- GaCuSeTe in Cc: PET-OMAD-S (machine-learned potential) volume 24.1 Å3/atom
- MoCr2CN2 in Amm2, at p = 2 GPa: MACE-MPA-0 (machine-learned potential) volume 8.7 Å3/atom